Compound  Symmetry  Method  Result
Y6Zn2Ga  Immm  r2SCAN meta-GGA  average Bader charge of Y 1.05 e; average Bader charge of Zn -1.91 e; average Bader charge of Ga -2.49 e
HgReO4Cl  C2/m  r2SCAN with spin–orbit coupling  SOC-induced valence-band spin splitting 0.00 meV; linear spin-splitting coefficient for holes 0.00 eV Å; conduction-band spin splitting 0.00 meV; coefficient α of the linear-in-k spin splitting in the conduction band 0.00 eV Å
TlKSeO3  #164  r2SCAN meta-GGA  abs(CQ) for O 8.05 MHz; highest ν_NQR(O) 2.41 MHz
Rh2Ni2GeSi  #26  r2SCAN meta-GGA  σ_abs/V for a small spherical nanoparticle in water at λ = 400–700 nm 14 μm²/μm³; σ_abs/V for a small spherical nanoparticle in water at λ = 700–1350 nm 5.2 μm²/μm³
SnZn8Au2  #12  r2SCAN meta-GGA  bandwidth of hyperbolic dispersion 0.00 eV; mean imaginary dielectric constant ε₂ due to interband transitions at wavelengths of 800 to 2500 nm 74
In2Pd2Sr  #139  r2SCAN meta-GGA  real permittivity ε′ at 633 nm -13; optical dielectric constant (imaginary part, 633 nm) 7.7
Ru5Nb2SiB2  #127  r2SCAN meta-GGA  σ_abs/V for a small spherical nanoparticle in water at λ = 400–700 nm 7.7 μm²/μm³; σ_abs/V for a small spherical nanoparticle in water at λ = 700–1350 nm 2.5 μm²/μm³
Hf2ZnGe4  Cmcm  r2SCAN meta-GGA  D(EF) 0.20 per eV per atom
Ag5Pt2Ba4  #10  r2SCAN meta-GGA  mean Ba Bader volume 27.8 Å^3; mean Pt Bader volume 28.8 Å^3; mean Ag Bader volume 30.9 Å^3
TiP4O12  #15  HSE06 hybrid DFT  theoretical band-gap energy 4.18 eV
Sn2ZrCu2S5  #12  r2SCAN meta-GGA  effective electron mass in the b direction 0.29 mₑ; effective electron mass at 14° to the a* axis 0.55 mₑ; electron effective mass me* at 14° from c 4.8 mₑ
TlK3Po2  #72  r2SCAN+rVV10  nearest-neighbour Tl–Po distance 3.48 angstrom; nearest-neighbour K–Po distance 3.49 angstrom
Ti2SiSb3  #115  r2SCAN meta-GGA  imaginary part of the interband dielectric function at 0.5 eV 23; imaginary part of the interband dielectric function at 0.75 eV 21; imaginary part of the interband dielectric function at 1 eV 15; imaginary part of the interband dielectric function at 1.25 eV 15; imaginary part of the interband dielectric function at 1.5 eV 20; imaginary part of the interband dielectric function at 2 eV 37
BaCeO2Cl  P4mm  r2SCAN+U  effective hole mass parallel to the ab plane 36 mₑ
BaAgCdCl6  C2  r2SCAN+rVV10  principal component of the electric field gradient at the silver site -9.48 ×10²¹ V/m²; electric field gradient asymmetry η at the silver nucleus 0.01; principal component of the electric field gradient at the barium site -3.69 ×10²¹ V/m²; electric field gradient asymmetry η at the barium nucleus 0.05; abs(CQ) for Ba 21.0 MHz; highest ν_NQR(Ba) 10.5 MHz
InNiF6  #2  r2SCAN+U  C24 20.1 GPa; C25 -11.8 GPa; C26 -1.6 GPa; C34 1.9 GPa; C35 -3.8 GPa; C36 -1.3 GPa